Relaxed structures from a DFT study of an O vacancy near the interface of amorphous SiO2 on monolayer MoS2

They can include metastable forms and reference structures, such as a clean host or a free molecule. Learned potentials proposed many of the starting structures, and made any amorphous part.

A periodic cell (H8Mo16O85S32Si41, charge +2), relaxed in r2SCAN+rVV10:
182
Lattice="12.6898 0 0 0 10.9897 0 0 0 22.2049" pbc="T T T"
S 2.29 2.705 1.418
S 5.476 2.703 1.423
S 8.645 2.696 1.432
S 11.814 2.696 1.427
S 0.712 5.447 1.431
S 3.885 5.437 1.433
S 7.053 5.429 1.439
S 10.236 5.435 1.444
S 5.473 8.182 1.428
S 11.806 8.185 1.445
S 0.701 10.935 1.427
S 3.878 10.94 1.412
S 7.055 10.941 1.425
S 10.23 10.936 1.434
S 2.301 8.185 1.452
S 8.648 8.191 1.452
Mo 0.712 1.779 2.98
Mo 3.882 1.787 2.964
Mo 7.055 1.778 2.985
Mo 10.231 1.779 2.988
Mo 2.297 4.527 2.989
Mo 5.469 4.525 2.993
Mo 8.644 4.522 2.995
Mo 11.82 4.526 2.988
Mo 0.707 7.272 2.996
Mo 3.886 7.265 2.987
Mo 7.061 7.262 2.988
Mo 10.232 7.267 3.001
Mo 2.295 10.031 2.981
Mo 5.466 10.028 2.974
Mo 8.636 10.025 2.988
Mo 11.814 10.02 2.997
S 2.3 2.691 4.536
S 5.463 2.689 4.539
S 8.642 2.688 4.548
S 11.824 2.699 4.533
S 3.881 5.439 4.549
S 10.231 5.431 4.549
S 2.3 8.197 4.542
S 5.476 8.185 4.517
S 8.638 8.188 4.545
S 0.714 10.943 4.546
S 7.046 10.937 4.543
S 10.217 10.933 4.538
S 3.877 10.963 4.514
S 0.711 5.44 4.552
S 7.057 5.436 4.552
S 11.815 8.187 4.559
H 4.851 8.984 6.434
H 10.306 0.949 7.02
H 11.46 6.618 7.011
O 4.391 9.539 7.081
O 11.203 1.21 7.244
O 10.797 3.85 7.749
O 10.781 6.559 7.693
H 9.75 8.162 7.694
O 9.169 8.933 7.79
Si 11.569 2.485 8.142
O 0.509 2.667 8.089
O 6.708 9.617 8.4
Si 5.166 10.043 8.38
O 5.029 0.653 8.59
Si 10.681 5.222 8.611
Si 8.066 8.949 8.954
O 2.936 2.174 9.117
O 9.241 5.3 9.331
Si 1.371 2.31 9.414
O 7.708 7.471 9.508
Si 4.363 1.646 9.649
O 4.339 9.407 9.641
O 11.258 2.179 9.736
O 6.597 5.11 9.667
O 11.899 5.168 9.683
O 0.793 0.889 10.037
O 5.375 2.843 9.962
Si 7.925 5.966 9.994
O 3.991 5.016 10.213
O 8.554 9.844 10.213
O 1.633 5.998 10.3
Si 5.438 4.36 10.486
Si 11.955 1.014 10.612
O 1.093 3.454 10.555
O 11.072 10.648 10.608
Si 0.454 4.938 10.66
O 4.122 0.862 11.076
O 9.107 1.288 11.144
Si 3.038 5.956 11.079
Si 4.147 8.916 11.112
Si 9.524 10.696 11.137
O 3.671 7.428 11.166
O 8.088 5.879 11.613
O 10.563 6.446 11.796
O 2.744 9.738 11.861
O 0.257 7.976 12.011
O 5.589 4.508 12.105
O 5.401 9.239 12.065
O 12.152 1.413 12.201
O 9.575 3.764 12.156
O 0.07 5.319 12.21
Si 8.781 2.35 12.324
O 7.171 2.558 12.304
Si 3.359 0.355 12.363
Si 9.424 5.39 12.363
Si 11.987 6.718 12.536
O 2.849 5.58 12.659
Si 1.372 8.908 12.724
O 9.425 10.162 12.676
O 2.115 1.264 12.762
Si 0.595 0.869 13.184
Si 6.236 3.519 13.197
O 0.633 10.218 13.291
Si 5.648 9.97 13.511
O 4.358 0.007 13.574
O 7.042 10.748 13.632
O 9.064 1.547 13.721
O 2.218 7.987 13.723
Si 8.654 10.965 13.87
O 5.043 2.759 14.022
O 9.423 5.635 13.952
Si 2.747 6.458 14.011
O 11.648 7.019 14.1
O 7.165 4.202 14.339
O 0.347 1.447 14.681
O 4.21 6.584 14.705
O 5.538 8.881 14.675
Si 10.261 6.641 14.895
O 1.705 5.779 15.054
O 9.296 7.894 15.223
O 9.108 10.466 15.322
Si 4.551 2.965 15.553
O 3.099 3.656 15.573
Si 4.876 7.746 15.618
O 2.186 10.813 15.726
Si 7.239 3.942 15.945
Si 0.822 0.663 15.987
Si 2.045 4.71 16.206
Si 9.102 9.138 16.244
O 4.319 1.504 16.265
O 7.989 2.542 16.336
O 10.617 5.867 16.264
O 5.666 3.79 16.387
O 3.709 8.452 16.505
O 6.006 7.178 16.629
O 0.721 3.875 16.729
O 8.069 5.125 16.678
O 12.279 0.09 16.783
Si 3.15 0.595 16.817
O 7.687 9.124 17.047
O 1.739 1.587 17.195
O 10.366 9.078 17.247
Si 9.592 5.161 17.299
O 2.709 5.387 17.517
O 9.941 1.087 17.577
Si 8.986 2.393 17.616
O 10.037 3.635 17.565
Si 6.653 8.119 17.814
Si 11.422 0.707 18.05
Si 0.859 2.87 17.997
Si 3.788 9 18.035
O 3.557 10.636 18.01
O 12.27 2.046 18.491
O 5.33 8.799 18.517
O 12.501 8.229 18.594
O 9.646 5.951 18.68
Si 11.066 8.987 18.716
O 8.019 2.412 18.909
O 2.567 8.372 18.86
O 7.503 7.394 18.955
O 1.7 3.599 19.141
Si 2.347 5.135 19.097
O 11.37 10.541 19.161
O 1.256 6.228 19.544
Si 1.133 7.853 19.479
Si 8.949 7.05 19.629
O 9.977 8.319 19.703
H 8.375 2.385 19.8
H 4.356 4.638 20.038
O 3.624 5.257 20.052
O 0.86 8.546 20.896
O 8.718 6.393 21.066
H 1.482 8.434 21.631
H 8.617 6.988 21.822

A periodic cell (H8Mo16O85S32Si41, charge +2), relaxed in r2SCAN+rVV10:
182
Lattice="12.6898 0 0 0 10.9897 0 0 0 22.2049" pbc="T T T"
S 0.868 0.11 1.577
S 4.034 0.116 1.581
S 7.199 0.117 1.578
S 10.378 0.109 1.565
S 2.453 2.866 1.574
S 5.62 2.862 1.584
S 8.792 2.857 1.574
S 11.969 2.861 1.563
S 0.871 5.617 1.569
S 4.037 5.612 1.584
S 7.199 5.598 1.586
S 10.378 5.607 1.569
S 2.46 8.357 1.593
S 5.616 8.361 1.575
S 8.791 8.36 1.567
S 11.966 8.353 1.576
Mo 0.863 1.949 3.12
Mo 4.032 1.949 3.13
Mo 7.209 1.946 3.131
Mo 10.383 1.941 3.118
Mo 2.448 4.695 3.127
Mo 5.616 4.69 3.136
Mo 8.796 4.688 3.124
Mo 11.967 4.699 3.111
Mo 0.863 7.444 3.124
Mo 4.038 7.443 3.137
Mo 7.21 7.442 3.114
Mo 10.372 7.438 3.117
Mo 2.452 10.189 3.136
Mo 5.616 10.191 3.133
Mo 8.787 10.185 3.119
Mo 11.963 10.186 3.121
S 11.969 2.873 4.644
S 0.857 0.121 4.674
S 4.035 0.123 4.681
S 7.209 0.114 4.678
S 10.373 0.107 4.653
S 2.445 2.863 4.678
S 5.622 2.858 4.684
S 8.805 2.857 4.676
S 0.858 5.61 4.673
S 4.033 5.607 4.686
S 7.212 5.609 4.674
S 10.381 5.607 4.667
S 2.448 8.358 4.685
S 5.633 8.356 4.672
S 8.788 8.352 4.66
S 11.96 8.354 4.671
O 11.195 1.505 7.095
O 4.491 9.504 7.383
H 10.778 0.744 7.514
H 4.304 8.571 7.52
O 9.543 9.039 7.575
O 10.992 4.093 7.681
H 10.133 8.267 7.661
O 0.656 2.88 7.949
O 11.14 6.768 7.914
O 7.1 9.846 7.904
Si 11.718 2.699 8.072
H 12.034 7.098 8.055
Si 5.585 10.136 8.422
O 5.239 0.721 8.53
Si 10.83 5.355 8.705
Si 8.333 9.09 8.66
O 3.098 2.245 8.877
O 9.296 5.386 9.184
O 7.934 7.611 9.171
Si 1.552 2.439 9.255
O 5.534 3.144 9.449
Si 4.569 1.859 9.47
O 6.585 5.445 9.523
O 11.379 2.315 9.618
O 0.913 1.003 9.741
O 11.952 5.181 9.846
Si 8.004 6.148 9.832
O 5.513 9.423 9.859
O 8.743 9.934 9.961
Si 5.524 4.511 10.313
O 4.02 5.096 10.267
O 11.198 10.796 10.347
Si 12.13 1.124 10.445
O 1.283 3.538 10.434
O 1.634 6.125 10.391
O 3.758 7.637 10.542
Si 0.569 4.961 10.773
O 4.454 1.453 11.024
Si 3.134 6.231 10.991
Si 4.517 8.951 11.032
Si 9.688 10.732 10.967
O 9.127 1.264 11.092
O 3.403 10.092 11.299
O 8.147 6.051 11.437
O 5.856 4.365 11.896
O 12.417 1.503 11.992
Si 3.735 0.481 12.095
O 10.573 6.051 12.091
O 9.222 3.653 12.175
O 5.43 8.715 12.35
Si 8.644 2.144 12.368
O 7.023 2.164 12.413
O 0.219 5.151 12.355
Si 9.184 5.272 12.4
O 9.682 10.052 12.441
O 0.737 10.108 12.514
O 2.367 1.187 12.577
O 3.091 6.078 12.604
Si 0.848 0.713 12.86
Si 11.877 6.226 13.039
O 12.447 7.742 13.022
Si 6.077 3.292 13.083
O 4.752 0.062 13.287
Si 5.761 9.8 13.524
O 7.283 10.309 13.485
Si 0.69 8.922 13.635
O 9.097 1.277 13.686
O 4.679 2.733 13.688
Si 8.847 10.646 13.719
O 2.189 8.277 13.815
O 8.868 5.493 13.956
Si 2.757 6.765 14.031
O 0.505 0.9 14.422
O 6.861 3.892 14.377
O 11.376 5.977 14.564
O 1.598 5.973 14.871
O 4.146 6.788 14.877
O 5.507 9.089 14.941
Si 9.852 5.96 15.141
O 9.371 9.957 15.072
Si 4.067 2.779 15.196
O 2.836 3.792 15.185
Si 0.365 10.582 15.405
O 9.186 7.365 15.586
O 3.579 1.316 15.672
Si 4.829 7.912 15.812
Si 1.801 4.762 15.935
Si 6.752 3.583 15.967
Si 9.2 8.842 16.226
O 5.177 3.33 16.255
O 7.584 2.233 16.352
O 0.509 3.863 16.372
O 9.897 4.922 16.375
O 1.684 10.568 16.351
O 11.81 10.945 16.353
O 3.666 8.575 16.724
O 5.971 7.35 16.837
Si 2.687 0.732 16.884
O 7.353 4.771 16.906
O 7.84 9.171 17.072
O 10.503 8.787 17.177
O 2.402 5.378 17.322
O 9.64 0.935 17.376
O 1.883 1.94 17.595
Si 8.844 4.735 17.588
Si 11.195 0.659 17.668
Si 8.398 1.897 17.724
Si 0.598 2.933 17.721
Si 6.685 8.362 17.905
O 11.972 2.044 18.002
O 3.629 10.977 17.969
Si 3.85 9.377 18.116
O 8.993 3.297 18.315
O 5.44 9.234 18.536
H 6.798 0.585 18.606
Si 11.17 8.968 18.632
O 9.158 5.892 18.656
O 0 8.388 18.655
O 7.431 1.264 18.858
Si 2.057 5.123 18.898
O 11.29 10.576 18.908
O 0.912 3.953 18.952
O 2.706 8.792 19.112
O 7.461 7.737 19.178
H 3.971 4.063 19.302
O 1.511 6.464 19.609
Si 8.904 7.143 19.639
Si 1.319 8.061 19.562
O 3.391 4.705 19.721
O 10.149 8.195 19.652
O 0.998 8.546 21.094
O 8.783 6.643 21.186
H 0.919 9.499 21.195
H 8.1 5.98 21.323

A periodic cell (H8Mo16O85S32Si41, charge +1, net moment 1 μB), relaxed in r2SCAN+rVV10:
182
Lattice="12.6898 0 0 0 10.9897 0 0 0 22.2049" pbc="T T T"
S 2.361 2.738 1.381
S 5.552 2.736 1.387
S 8.718 2.738 1.402
S 11.886 2.737 1.401
S 0.778 5.481 1.395
S 3.958 5.469 1.384
S 7.13 5.463 1.411
S 10.312 5.471 1.426
S 2.368 8.227 1.408
S 5.553 8.223 1.391
S 8.721 8.231 1.425
S 11.874 8.224 1.41
S 0.775 10.977 1.39
S 3.955 10.98 1.374
S 7.134 10.981 1.393
S 10.301 10.977 1.406
Mo 0.786 1.814 2.945
Mo 3.954 1.824 2.925
Mo 7.127 1.815 2.95
Mo 2.367 4.563 2.943
Mo 3.957 7.302 2.935
Mo 2.369 10.074 2.938
Mo 5.539 10.071 2.933
Mo 10.301 1.82 2.954
Mo 5.543 4.559 2.951
Mo 8.713 4.559 2.968
Mo 11.9 4.562 2.963
Mo 0.776 7.306 2.954
Mo 7.131 7.294 2.954
Mo 10.308 7.309 2.969
Mo 8.706 10.069 2.96
Mo 11.892 10.059 2.955
S 3.951 0.01 4.473
S 2.376 2.732 4.492
S 5.534 2.728 4.497
S 8.711 2.724 4.512
S 11.898 2.727 4.508
S 0.796 5.48 4.511
S 3.954 5.478 4.494
S 7.122 5.471 4.517
S 10.311 5.475 4.513
S 2.375 8.233 4.489
S 5.541 8.226 4.473
S 8.709 8.226 4.507
S 11.895 8.231 4.517
S 0.792 10.978 4.503
S 7.114 10.977 4.506
S 10.304 10.975 4.499
H 4.861 9.028 6.36
H 10.8 0.94 6.537
H 10.782 6.3 6.652
O 4.375 9.46 7.082
O 10.882 1.129 7.481
O 10.69 6.493 7.601
H 9.695 8.08 7.691
O 10.733 3.822 7.778
O 9.099 8.841 7.788
O 0.421 2.604 8.061
Si 11.471 2.439 8.167
Si 5.122 10.002 8.375
O 6.666 9.596 8.461
O 4.97 0.615 8.581
Si 10.625 5.215 8.594
Si 8.03 8.907 8.971
O 2.885 2.164 9.082
Si 1.317 2.306 9.375
O 9.221 5.282 9.401
Si 4.304 1.622 9.621
O 11.873 5.25 9.639
O 7.652 7.446 9.568
O 4.264 9.373 9.629
O 6.569 5.069 9.704
O 11.239 2.193 9.788
O 5.318 2.813 9.959
Si 7.889 5.94 10.037
O 0.774 0.9 10.064
O 3.954 4.994 10.241
O 8.564 9.802 10.215
O 1.62 6.033 10.309
O 1.057 3.489 10.481
Si 5.396 4.323 10.503
Si 11.938 1.019 10.643
Si 0.422 4.972 10.608
O 11.07 10.646 10.639
O 4.057 0.843 11.054
Si 3.013 5.948 11.105
Si 4.121 8.9 11.11
Si 9.512 10.675 11.134
O 9.072 1.262 11.15
O 3.688 7.401 11.226
O 8.044 5.85 11.661
O 10.52 6.441 11.819
O 2.714 9.715 11.879
O 0.221 7.976 12.025
O 5.388 9.259 12.036
O 5.542 4.46 12.125
O 12.137 1.411 12.236
O 9.551 3.741 12.168
O 0.035 5.314 12.171
Si 8.759 2.326 12.329
O 7.148 2.534 12.324
Si 3.329 0.339 12.359
Si 9.396 5.366 12.385
Si 11.958 6.704 12.533
O 2.798 5.564 12.683
Si 1.341 8.897 12.745
O 9.411 10.14 12.677
O 2.096 1.251 12.784
Si 0.579 0.862 13.215
Si 6.214 3.493 13.22
O 0.614 10.21 13.323
Si 5.634 9.968 13.493
O 4.346 0.006 13.561
O 7.031 10.737 13.632
O 9.055 1.525 13.726
O 2.176 7.968 13.748
Si 8.646 10.943 13.869
O 9.422 5.596 13.978
Si 2.719 6.444 14.036
O 5.033 2.737 14.064
O 11.645 6.983 14.107
O 7.151 4.189 14.349
O 5.522 8.866 14.645
O 0.346 1.449 14.711
O 4.194 6.577 14.702
Si 10.263 6.608 14.911
O 1.706 5.771 15.11
O 9.3 7.866 15.233
O 9.103 10.439 15.319
Si 4.551 2.957 15.599
O 3.103 3.655 15.625
Si 4.87 7.742 15.607
O 2.189 10.823 15.756
Si 0.824 0.67 16.019
Si 7.242 3.932 15.956
Si 9.103 9.117 16.248
O 4.32 1.498 16.313
O 7.996 2.531 16.337
Si 2.05 4.706 16.267
O 10.625 5.842 16.281
O 5.675 3.784 16.412
O 3.711 8.455 16.497
O 6.006 7.171 16.608
O 8.077 5.115 16.681
O 12.28 0.084 16.802
O 0.722 3.866 16.77
Si 3.146 0.593 16.863
O 7.686 9.106 17.045
O 1.735 1.583 17.241
O 10.37 9.065 17.248
Si 9.594 5.144 17.318
O 9.934 1.069 17.581
Si 8.978 2.374 17.63
O 10.031 3.617 17.587
O 2.704 5.374 17.585
Si 6.651 8.095 17.809
Si 0.843 2.867 18.046
Si 3.785 8.977 18.038
O 3.55 10.613 18.038
Si 11.413 0.693 18.067
O 12.251 2.033 18.514
O 5.328 8.773 18.513
O 12.499 8.209 18.6
O 9.648 5.937 18.694
Si 11.065 8.969 18.723
O 2.565 8.33 18.845
O 7.999 2.383 18.908
O 7.505 7.367 18.942
O 1.651 3.603 19.202
Si 2.34 5.124 19.167
O 11.364 10.522 19.17
Si 1.13 7.848 19.498
O 1.242 6.223 19.604
Si 8.942 7.035 19.641
O 9.969 8.307 19.7
H 8.319 2.392 19.813
O 3.703 5.151 19.995
O 0.874 8.599 20.882
H 3.738 5.19 20.961
O 8.707 6.394 21.076
H 1.464 8.49 21.648
H 8.669 6.98 21.848

A periodic cell (H8Mo16O85S32Si41, charge +1, net moment 1 μB), relaxed in r2SCAN+rVV10:
182
Lattice="12.6898 0 0 0 10.9897 0 0 0 22.2049" pbc="T T T"
S 2.383 2.697 1.549
S 5.556 2.691 1.548
S 8.729 2.685 1.542
S 11.903 2.69 1.54
S 7.141 5.434 1.549
S 10.318 5.438 1.546
S 7.136 10.931 1.548
S 10.315 10.925 1.544
S 0.803 5.446 1.552
S 3.967 5.437 1.557
S 2.394 8.185 1.592
S 5.554 8.184 1.557
S 8.73 8.19 1.553
S 11.891 8.18 1.566
S 0.796 10.929 1.554
S 3.965 10.934 1.553
Mo 0.799 1.775 3.102
Mo 3.97 1.778 3.103
Mo 7.144 1.774 3.103
Mo 10.315 1.771 3.098
Mo 2.384 4.523 3.114
Mo 5.555 4.519 3.107
Mo 8.733 4.514 3.099
Mo 11.902 4.525 3.097
Mo 0.792 7.267 3.121
Mo 3.976 7.26 3.121
Mo 7.15 7.267 3.104
Mo 10.309 7.266 3.111
Mo 2.383 10.028 3.12
Mo 5.552 10.022 3.11
Mo 8.723 10.014 3.103
Mo 11.898 10.016 3.111
S 11.903 2.699 4.638
S 10.301 10.926 4.646
S 2.383 2.688 4.665
S 5.558 2.688 4.663
S 8.734 2.685 4.66
S 0.789 5.433 4.672
S 3.973 5.428 4.674
S 7.149 5.431 4.658
S 10.311 5.428 4.654
S 2.385 8.188 4.676
S 5.568 8.181 4.658
S 8.724 8.183 4.667
S 11.892 8.184 4.674
S 0.79 10.941 4.672
S 3.969 10.948 4.666
S 7.141 10.936 4.664
H 4.883 8.736 6.892
O 11.037 1.324 7.14
H 11.733 6.677 7.122
H 10.75 0.479 7.504
O 4.589 9.453 7.464
O 10.934 3.926 7.652
O 10.979 6.623 7.72
H 10.214 8.374 7.687
O 9.696 9.191 7.78
O 0.578 2.666 7.896
Si 11.634 2.52 8.033
O 7.175 9.867 8.052
Si 5.636 10.094 8.507
Si 10.809 5.248 8.586
O 5.242 0.659 8.688
O 3.063 2.137 8.819
Si 8.413 9.094 8.759
O 8.017 7.566 9.111
Si 1.513 2.314 9.181
O 9.331 5.298 9.23
O 5.479 3.117 9.441
O 6.627 5.395 9.439
Si 4.512 1.834 9.493
O 11.357 2.218 9.626
O 11.988 5.139 9.689
O 0.908 0.912 9.81
Si 8.035 6.109 9.772
O 5.529 9.412 9.973
O 4.051 5.169 10.146
Si 5.521 4.521 10.221
O 8.728 9.818 10.171
O 1.301 3.471 10.318
O 1.644 6.078 10.353
Si 12.116 1.067 10.476
O 11.197 10.725 10.498
Si 0.579 4.888 10.624
O 3.686 7.686 10.648
Si 3.134 6.219 10.94
O 4.302 1.556 11.085
Si 4.479 8.986 11.099
Si 9.681 10.695 11.093
O 9.128 1.242 11.15
O 8.093 6.066 11.398
O 3.363 10.139 11.36
O 5.813 4.409 11.825
O 10.559 6.023 11.918
O 12.384 1.524 12.015
Si 3.667 0.531 12.15
O 9.169 3.692 12.199
O 0.184 5.019 12.213
O 6.977 2.192 12.349
Si 9.162 5.321 12.34
Si 8.605 2.18 12.359
O 12.595 7.659 12.55
O 5.351 8.767 12.461
O 3.147 5.963 12.558
O 9.66 10.109 12.614
O 2.31 1.175 12.76
Si 11.909 6.203 12.779
O 0.578 10.208 12.943
Si 0.756 0.825 12.996
Si 6.083 3.362 13.008
O 4.711 0.153 13.342
Si 0.658 8.707 13.549
Si 5.698 9.875 13.597
O 7.228 10.365 13.596
O 9.004 1.386 13.738
O 4.707 2.847 13.721
O 2.231 8.227 13.653
Si 8.783 10.756 13.825
O 8.939 5.674 13.897
Si 2.822 6.737 13.93
O 6.942 3.982 14.253
O 11.479 6.152 14.352
O 0.336 1.401 14.474
O 1.676 5.94 14.796
O 4.174 6.825 14.836
Si 9.992 6.165 15.012
O 5.397 9.204 15.037
Si 4.197 2.933 15.247
O 9.292 10.201 15.242
O 2.769 3.65 15.289
O 9.392 7.583 15.515
Si 4.769 7.948 15.833
O 1.862 10.697 15.822
Si 0.566 0.688 15.862
O 3.964 1.454 15.916
Si 6.865 3.832 15.863
Si 1.86 4.817 15.929
O 5.273 3.688 16.19
O 10.078 5.134 16.261
Si 9.218 8.983 16.295
O 7.639 2.488 16.378
O 0.505 4.051 16.492
O 11.93 0.314 16.618
Si 2.871 0.641 16.716
O 7.512 5.067 16.689
O 3.562 8.543 16.753
O 5.899 7.383 16.865
O 1.481 1.691 17.025
O 7.812 9.136 17.124
O 2.589 5.439 17.237
O 10.487 9.079 17.279
Si 8.972 5.049 17.439
O 9.652 1.212 17.561
Si 8.422 2.241 17.789
Si 0.633 3.036 17.753
Si 11.169 0.905 17.948
Si 6.622 8.375 17.95
O 3.4 10.89 18.009
Si 3.749 9.284 18.181
O 11.999 2.292 18.273
O 9.06 3.659 18.26
O 9.242 6.288 18.409
O 5.348 9.254 18.539
Si 2.286 5.211 18.824
O 12.597 8.514 18.764
Si 11.103 9.149 18.77
O 1.508 3.739 18.893
H 7.082 0.843 18.959
O 7.426 1.738 18.952
O 11.258 10.76 19.093
O 2.646 8.679 19.179
O 7.348 7.777 19.264
O 1.342 6.393 19.355
H 4.296 4.523 19.588
Si 8.857 7.264 19.646
Si 1.208 7.997 19.601
O 3.622 5.194 19.713
O 10.018 8.412 19.729
O 8.85 6.514 21.059
O 0.871 8.377 21.117
H 8.047 6.138 21.434
H 1.535 8.269 21.815

A periodic cell (H8Mo16O85S32Si41, charge +1, net moment 1 μB), relaxed in r2SCAN+rVV10:
182
Lattice="12.6898 0 0 0 10.9897 0 0 0 22.2049" pbc="T T T"
S 0.785 0.044 1.515
S 3.953 0.049 1.512
S 7.127 0.047 1.507
S 10.306 0.04 1.506
S 2.373 2.801 1.509
S 5.546 2.795 1.509
S 8.721 2.791 1.505
S 11.894 2.796 1.502
S 3.958 5.54 1.516
S 7.13 5.535 1.514
S 10.311 5.542 1.512
S 0.793 5.551 1.513
S 2.382 8.289 1.55
S 5.544 8.287 1.515
S 8.722 8.294 1.511
S 11.883 8.285 1.526
Mo 0.79 1.879 3.063
Mo 3.96 1.882 3.064
Mo 7.134 1.879 3.065
Mo 10.307 1.876 3.06
Mo 2.374 4.627 3.074
Mo 5.544 4.623 3.07
Mo 8.724 4.62 3.063
Mo 11.894 4.63 3.06
Mo 0.782 7.372 3.082
Mo 3.966 7.364 3.079
Mo 7.14 7.371 3.062
Mo 10.3 7.371 3.072
Mo 2.373 10.131 3.08
Mo 5.542 10.126 3.067
Mo 8.713 10.117 3.062
Mo 11.89 10.119 3.074
S 7.129 0.049 4.623
S 10.289 0.04 4.607
S 0.782 0.055 4.633
S 3.96 0.061 4.625
S 2.374 2.792 4.625
S 5.547 2.792 4.625
S 8.724 2.789 4.622
S 11.896 2.806 4.598
S 0.781 5.538 4.634
S 3.962 5.534 4.634
S 7.138 5.538 4.62
S 10.303 5.535 4.619
S 2.375 8.292 4.635
S 5.558 8.284 4.612
S 8.712 8.288 4.625
S 11.883 8.288 4.637
H 4.876 8.817 6.787
O 11.254 1.339 7.087
H 11.716 6.69 7.118
H 10.61 0.682 7.369
O 4.576 9.491 7.409
O 10.954 3.982 7.644
H 10.22 8.382 7.679
O 9.669 9.18 7.738
O 11.005 6.664 7.768
O 0.633 2.789 7.895
Si 11.696 2.59 7.994
O 7.167 9.87 8.021
Si 5.626 10.099 8.465
Si 10.813 5.28 8.611
O 5.253 0.668 8.673
Si 8.401 9.093 8.731
O 3.099 2.193 8.841
O 8.001 7.572 9.111
Si 1.545 2.371 9.176
O 9.327 5.315 9.24
Si 4.546 1.844 9.496
O 5.52 3.122 9.475
O 6.606 5.417 9.488
O 11.363 2.256 9.572
O 0.92 0.947 9.733
O 11.975 5.153 9.739
Si 8.027 6.123 9.787
O 5.507 9.378 9.911
O 8.731 9.824 10.138
Si 5.542 4.508 10.29
O 4.047 5.114 10.268
Si 12.122 1.087 10.391
O 1.301 3.488 10.352
O 1.641 6.09 10.414
O 11.204 10.747 10.419
Si 0.571 4.899 10.666
O 3.704 7.648 10.707
Si 3.132 6.194 11.019
Si 9.699 10.697 11.047
O 9.136 1.236 11.134
O 4.348 1.528 11.078
Si 4.521 8.956 11.091
O 8.106 6.083 11.41
O 3.408 10.108 11.382
O 12.425 1.518 11.939
O 5.881 4.378 11.881
O 10.551 5.986 11.984
Si 3.739 0.507 12.155
O 9.147 3.665 12.188
O 0.194 5.028 12.267
O 6.985 2.131 12.386
Si 8.61 2.143 12.369
Si 9.132 5.289 12.358
O 5.435 8.745 12.419
O 0.696 10.12 12.528
O 3.075 5.97 12.64
O 9.735 10.094 12.562
O 2.354 1.142 12.733
Si 0.806 0.748 12.843
O 12.494 7.642 12.752
Si 11.866 6.123 12.892
Si 6.088 3.298 13.059
O 4.79 0.116 13.326
Si 0.771 8.753 13.321
Si 5.771 9.832 13.582
O 7.305 10.308 13.575
O 9.059 1.336 13.727
O 4.682 2.795 13.699
O 2.206 8.215 13.761
Si 8.857 10.701 13.801
O 8.882 5.603 13.914
Si 2.798 6.685 14.052
O 6.928 3.873 14.333
O 0.286 0.934 14.367
O 11.422 6.032 14.444
O 1.63 5.971 14.936
O 4.182 6.8 14.877
O 5.462 9.138 14.999
Si 9.91 6.049 15.07
Si 4.115 2.845 15.221
O 2.798 3.749 15.217
O 9.4 10.088 15.182
O 9.334 7.48 15.541
Si 0.338 10.827 15.526
O 3.727 1.369 15.752
Si 6.804 3.665 15.939
Si 4.832 7.921 15.853
Si 1.831 4.76 16.013
O 1.8 10.599 16.105
O 5.216 3.491 16.222
O 9.974 4.994 16.286
Si 9.24 8.911 16.282
O 7.588 2.315 16.412
O 0.522 3.908 16.497
O 11.905 0.129 16.573
O 7.433 4.886 16.803
O 3.638 8.526 16.764
Si 2.758 0.725 16.859
O 5.985 7.359 16.853
O 7.854 9.143 17.101
O 10.529 8.93 17.244
O 2.517 5.349 17.357
O 9.66 1.052 17.512
O 1.799 1.837 17.514
Si 8.916 4.868 17.508
Si 8.412 2.04 17.787
Si 0.65 2.948 17.828
Si 11.191 0.781 17.894
Si 6.686 8.366 17.949
O 3.575 10.917 17.974
O 11.983 2.157 18.209
Si 3.836 9.325 18.167
O 9.049 3.459 18.284
O 9.23 6.086 18.49
O 5.418 9.202 18.561
O 12.677 8.478 18.674
Si 11.158 9.043 18.733
O 7.366 1.418 18.844
O 1.147 3.887 19.043
Si 2.166 5.167 18.952
O 11.254 10.65 19.062
O 7.441 7.749 19.234
O 2.708 8.756 19.165
O 1.446 6.482 19.512
Si 1.28 8.086 19.597
H 7.659 1.124 19.709
H 4.035 4.16 19.692
Si 8.906 7.167 19.652
O 10.121 8.256 19.701
O 3.506 4.949 19.822
O 8.843 6.506 21.112
O 0.865 8.61 21.056
H 8.023 6.13 21.446
H 1.504 8.544 21.779
